Calculated properties

aqueous cleavage of the Zn-O bond of Zn(OH)(H$_2$O)$_2$-OGa(OH)$_2$(H$_2$O) (a cluster model of an oxide of In, Ga, Zn or Sn, such as IGZO or ITO) by oxalic acid, 3 extra explicit H2O, [etchant] = 1 M, incoming ligand coordinates to the metal first by PBE0-D3(BJ)/SMD//B3LYP-D4 (remark: this method missed its lab check; the change with temperature is unreliable; the metal has fewer neighbors than in many solids, so may react far more easily than its film; the metal may hold too few waters; ωB97M-V's barriers on metals are below measured ones; forms with a further bridge, which can be much lower, were left out) → log10 of the pseudo-first-order Eyring rate constant per bond in s⁻¹ at 80 °C and 1 mol/L etchant 8.6
the aqueous cleavage of the Zn-Te bond of Zn(OH)(H2O)2-TeH (a cluster model of ZnTe) by OH⁻, 3 further explicit waters, etchant at 1 mol/L, hydrolysis by ωB97M-V/C-PCM//B3LYP-D4 (remark: this method missed its lab check; the change with temperature is unreliable; the metal has fewer neighbors than in many solids, so may react far more easily than its film; the metal may hold too few waters; ωB97M-V's barriers on metals are below measured ones) → log10 of the pseudo-first-order Eyring rate constant per bond in s⁻¹ at 80 °C and 1 mol/L etchant 6.2
Si–Br bond scission by HF$_2$⁻(aq) in the Si(SiH$_3$)$_3$–Br cluster representing a halogen-etched Si surface, associative pathway, 4 additional explicit waters, etchant concentration 1 mol/L by PBE0-D3(BJ)/SMD//B3LYP-D4 (remark: this method missed its lab check; the change with temperature is unreliable; rough, as its top isn't a saddle) → log10 of the pseudo-first-order Eyring rate constant per bond in s⁻¹ at 80 °C and 1 mol/L etchant 7.7
Si–Si bond breaking by HF attack on Si(OH)$_3$-Si(SiH$_3$)$_3$ in water (cluster model for Si), associative pathway, 3 additional explicit waters, etchant concentration 1 mol/L by PBE0-D3(BJ)/SMD//B3LYP-D4 (remark: this method missed its lab check; the change with temperature is unreliable) → log10 of the pseudo-first-order Eyring rate constant per bond in s⁻¹ at 80 °C and 1 mol/L etchant 3.1
aqueous cleavage of the Si-O bond of Si(OH)3-OB(OH)3⁻ (a cluster model of borosilicate glass) by HO2⁻ (keeping its O-O bond), associative pathway, 3 additional explicit waters, etchant concentration 1 mol/L by LC-ωPBE-D3(BJ)/SMD//B3LYP-D4 (remark: this method missed its lab check; the change with temperature is unreliable; continuum solvation is poor at so high a charge) → log10 of the pseudo-first-order Eyring rate constant per bond in s⁻¹ at 80 °C and 1 mol/L etchant 1.2
reaction of Sn(OH)$_3$-OSn(OH)$_2$CH$_3$ with HF$_2$⁻ in water breaking the Sn-O bond (cluster model of a tin-oxo resist), 3 extra explicit H2O, [etchant] = 1 M, incoming ligand coordinates to the metal first by r²SCAN-D4/SMD//B3LYP-D4 (remark: this method missed its lab check; the change with temperature is unreliable; the metal has fewer neighbors than in many solids, so may react far more easily than its film; the metal may hold too few waters; ωB97M-V's barriers on metals are below measured ones; forms with a further bridge, which can be much lower, were left out) → log10 of the pseudo-first-order Eyring rate constant per bond in s⁻¹ at 80 °C and 1 mol/L etchant 6.2